Computed values

r2SCAN ΔSCF predicts that an O atom (neighbours Zn at 1.97 Å (which has 4 O), Zn at 1.98 Å (4 O), In at 2.22 Å (6 O), In at 2.35 Å (5 O); 2.48 Å from the defect) at an O vacancy holding one H (charge +1; as H on metal; the missing O was bonded to 2 In and 1 Zn; nearest metals Zn at 2.1 Å, In at 2.1 Å, In at 2.1 Å, Ga at 3.0 Å and Zn at 3.5 Å) in InGaZnO₄ (amorphous, quench rate = 3 K/ps) (remark: not checked against measurements; a learned potential made the glass; without the cell's charged background, about 0.2 eV higher per unit of positive charge) has an oxygen 1s core-level binding energy minus its mean value in the film without defects of 0.00 eV.
harmonic transition-state theory on optB88-vdW//rev-vdW-DF2 gives the reaction SiClI2* → SiClI* + I* on Si-terminated ZrSi2(021) (axes c < a < b) (remark: the same calculation in rev-vdW-DF2 missed its lab check on barriers) a log10 of the forward rate coefficient in s⁻¹ at 200 °C of 9.8, a log10 of the forward rate coefficient in s⁻¹ at 300 °C of 10.3, a log10 of the forward rate coefficient in s⁻¹ at 400 °C of 10.7 and a log10(k_rev/s⁻¹) at 300 °C, per site at unit coverages of 2.8.
r2SCAN-D4//ωB97X-D3(BJ) gives gaseous MoBr5⁻ (triplet, anion of: molybdenum pentabromide) (remark: the singlet is spin-contaminated, so the true gap is probably about twice this) a ΔE_elec(singlet − triplet) of 0.38 eV.
r2SCAN+rVV10 on r2SCAN geometries predicts that cleavage on the (110) plane of NbC (Fm-3m) (cut between atomic planes 1.58 Å apart, with Nb and C outermost on both sides) (remark: not checked against measurements; r2SCAN probably overstates the clean faces' magnetism) has a rigid decohesion energy (sum over both surfaces, no relaxation) of 8.00 J m⁻² and an ideal cleavage strength (rigid separation, estimated at the opening where the r2SCAN stress peaks) of 49.9 GPa.
ωB97M-V//ωB97X-D3(BJ) gives gas-phase dissociative attachment (e + AlF₂(NH₂) → NH₂⁻ + AlF₂) (remark: not checked against measurements) a thermochemical threshold at 0 K of 4.00 eV.
r2SCAN-D4//ωB97X-D3(BJ) predicts that the gas-phase dissociative ionization e⁻ + Hf(OMe)4(NHMe2) → Hf(OMe)4 + HNMe2⁺ + 2 e⁻ (remark: not checked against measurements) has a thermochemical threshold at 0 K of 8.70 eV.
r²SCAN gives interstitial O next to interstitial O in beta-Si3N4 (P63/m) (charge 0, C1 symmetry, atom: the defect's O with the shorter distance to its nearest Si, with 2 Si as neighbours) (remark: further local modes may be missing) a ∠(Si–O–Si) of 109 degrees.
r2SCAN+rVV10 gives a freestanding Hf₀.₅Zr₀.₅O₂ membrane with (011) faces and 8 cation layers, derived from the centrosymmetric Pbcn polymorph (indexed on a 4.9 × 5.7 × 5.2 Å cell, Hf and Zr in alternate planes, bare) (remark: not checked against measurements) an average bond length of 2-fold coordinated O at the surface with the lower vacuum level of 1.98 Å, an average Bader charge of 2-fold cation-coordinated oxygen at the lower-vacuum-level surface of -1.25 e, an average bond length of 3-fold coordinated O at the surface with the lower vacuum level of 2.07 Å and an average Bader charge of 3-fold cation-coordinated oxygen at the lower-vacuum-level surface of -1.32 e.
r2SCAN+rVV10//rev-vdW-DF2 predicts that the formation of HF* and Al* from AlF* and H* on Ru(0001) (remark: this method puts whole depositions too far uphill) has a reaction energy E_rxn, non-interacting separate adsorbates of 2.57 eV.
HSE06 on r2SCAN geometries predicts that an In atom (neighbours O at 2.08, 2.10, 2.23, 2.30, 2.33 and 2.52 Å; nearest metal Zn at 3.13 Å; 3.67 Å from the defect) at an O vacancy (charge +1; the missing O was bonded to 2 In and 2 Zn; nearest metals In at 2.3 Å, In at 2.3 Å, Zn at 2.7 Å, Zn at 3.1 Å and In at 3.7 Å) in amorphous In-Ga-Zn oxide (In:Ga:Zn = 2:1:2) (remark: a learned potential made the glass; it may ionize in a larger cell; this form is never the stable one in HSE06) has a s-channel spin population in the atom's projector augmented-wave sphere of 0.007 electrons, an on-site p spin magnetisation within the PAW radius of 0.001 electrons and a d contribution to the atomic spin moment inside the PAW sphere of 0.000 electrons.
PBE0-D3(BJ)//ωB97X-D3(BJ) gives the gas-phase dissociative ionization e⁻ + HfF4(NMe3) → HfF4⁺ + NMe3 + 2 e⁻ (remark: not checked against measurements) a thermochemical threshold at 0 K of 15.01 eV.
LDA gives wurtzite GaN with In on 33.3% of the cation sites ((0001) film at 0% biaxial strain, one quasi-random Ga32In16N48 cell, uniform polarization reversal through the layered hexagonal structure) (remark: not checked against measurements) a transition-state energy for polarization switching, relative to the initial polar state of 524.4 meV per formula unit, a total energy change on polarization reversal with the dopant configuration frozen of 0.1 meV per formula unit and a spontaneous polarization Ps (half the switched charge along c) of 126.5 μC cm⁻².
PBEsol predicts that the SnS-type GeS monolayer (at +2% biaxial strain, relaxed from a polar start) (remark: not checked against measurements) has a calculated band-gap energy of 1.55 eV.
RPBE ΔSCF on r2SCAN+rVV10 geometries predicts that a surface Ru atom (bonded to H, 6 Al and 4 Ru; level with the adsorbate-free surface's top heavy atom) beside reacted Si(OEt)4 (split into C6H15O3Si (on Al and Ru) and C2H5O (on Al and Ru)) on RuAl(110) (clean surface) (coverage 1.00 per nm²) (remark: its lab check passed, but had no case like this; its calibration, in a metal, may not carry over; other products may be lower) has a BE(Ru 3d5/2) relative to the Fermi edge with single-line experimental calibration of 278.48 eV.
scalar-relativistic r2SCAN gives an isolated Na⁰–Pb⁰ atom pair (lowest electronic state found, head-on collision, by centre-of-mass energy) (remark: not checked against measurements) a minimum interatomic separation R_min in a collision at 300 eV of 0.791 Å, a minimum interatomic separation R_min in a collision at 1000 eV of 0.554 Å and a minimum interatomic separation R_min in a collision at 3000 eV of 0.3809 Å.
r2SCAN+rVV10 gives rutile TiO2 with 2 Al for Ti and 1 O vacancy in 16 formula units (lowest arrangement found, (110) film at +1% biaxial strain, space group Cm) (remark: not checked against measurements; the rutile cell can't hold a distortion that may lower it; for one orientation of the dopants) an effective CN of Ti atoms of 5.5, a largest deviation of Ti from its ideal lattice site of 0.38 Å and a largest deviation of O from its ideal lattice site of 0.18 Å.
rev-vdW-DF2 predicts that RhHCl₂ adsorbed on the Rh(111) surface has a net Bader charge of the adsorbate of -0.55 e, a work function change upon adsorption at one adsorbate per 1.01 nm² of -0.12 eV and a largest harmonic frequency of the adsorbed species of 951 1/cm.
PBE0-D3(BJ)//ωB97X-D3(BJ) gives gaseous MnH(CO)⁻ (quartet, anion of: carbonylhydridomanganese) an electronic energy of the S = 5/2 state relative to the S = 3/2 state of 0.05 eV.
HSE06 on r2SCAN geometries predicts that Au dopant at an Si lattice site, 1/2⟨110⟩{001} Lomer edge dislocation, in cubic silicon (Fd-3m, cubic) (Burgers vector 1/2⟨110⟩, line along ⟨110⟩, glide plane (001), core structure: 5/7 ring, one defect per 15.4 Å of line) (remark: not checked against measurements; the crystal between the cell's cores is strongly sheared) has a stable q (core site, EF − EV = Eg/2) of -1 e, a most stable charge state in the bulk with the Fermi level at mid-gap of 0.00 e, a (+1/0) transition level above the bulk valence band maximum for the defect at the dislocation core of 0.29 eV, a (0/-1) transition level above the bulk valence band maximum for the defect at the dislocation core of 0.47 eV, a (-1/-2) transition level above the bulk valence band maximum for the defect at the dislocation core of 0.86 eV and a +1/0 charge-state transition energy in the bulk crystal, away from the dislocation, referenced to the bulk valence band edge of 0.26 eV.
rev-vdW-DF2 gives the reaction Mo(C6H6)2* → Mo(cyclo[CCHCHCHCHCH])(C6H6)* + H* on Mo(110) precovered with 4.6 NH per nm² (1.75 nm² cell) a breaking C-H bond distance at the TS of 1.65 Å, a ν_imag of the transition state (magnitude, slab frozen) of 959 1/cm, a net Bader charge on the adsorbate in the activated complex of -1.10 e and a ZPE correction to Ea,fwd of -0.18 eV.
RPBE on rescaled r2SCAN geometries predicts that W (Im-3m) (remark: not checked against measurements) has a bulk ballistic conductance per unit area along [111] at room temperature of 0.862 ×10¹⁵ S/m².
r2SCAN+rVV10 predicts that wurtzite-structure Al₀.₆₇Sc₀.₃₃N with 16.7% of its cation sites occupied by B ((0001) film at -3% biaxial strain, one quasi-random Al24Sc16B8N48 cell) has a mean net Bader charge of Al of 2.49 e, a mean net Bader charge of Sc of 1.87 e, a mean net Bader charge of B of 2.24 e and a mean net Bader charge of N of -2.24 e.
DD-r2SCAN predicts that the nitrogen interstitial (Nᵢ) in monoclinic hafnia (P2₁/c, monoclinic) (net spin 0 μB at charge +1 and 1 μB at charge 0, in a metastable form at charge +1) (remark: a lower electronic state was found; from an extrapolated curve; such values missed their lab check) has a Franck–Condon shift dFC in charge state 0, from the geometry of charge state +1 of 5.18 eV.
dielectric-dependent range-separated hybrid r2SCAN gives Se-site N in free-standing 2H-WSe₂ single layer (remark: a charge is only barely stable; such values missed their lab check) a transition level ε(+/0) measured from the VBM of 0.09 eV, a transition level ε(+/0) measured down from the CBM of 2.48 eV and a Fermi-level position of the +1/0 charge-state transition, with the vacuum level as zero of -5.67 eV.